First-principles data

We ran DFT (r2SCAN) on Ce₂Tc (I4/mmm) and found that its shear modulus G is 28 GPa and its Young's modulus of elasticity is 76 GPa.
When columbite-type NiV2O6 (Pbcn) is calculated with r²SCAN+U, the shear modulus G is 75 GPa and the Young's modulus of elasticity is 196 GPa.
We ran r²SCAN+rVV10 on Sc₄RhTe (Pnma) and found that its shear modulus G is 40 GPa and its Young's modulus of elasticity is 103 GPa.
We ran r²SCAN+rVV10 on BiPd2Te3 (P3m1) and found that its shear modulus G is 24 GPa and its Young's modulus of elasticity is 64 GPa.
When MgHf₃N₄ (C2/m) is calculated with DFT (r2SCAN), the shear modulus G is 178 GPa and the Young's modulus of elasticity is 430 GPa.
We ran DFT (r2SCAN) on HfMn₂ (P6₃/mmc) and found that its shear modulus G is 91 GPa and its Young's modulus of elasticity is 207 GPa.
When Si₂Te (Cmcm) is calculated with r²SCAN+D4, the shear modulus G is 21 GPa and the Young's modulus of elasticity is 52 GPa.
We ran DFT (r2SCAN) on Y2MgNi2 (P4/mbm) and found that its shear modulus G is 29 GPa and its Young's modulus of elasticity is 76 GPa.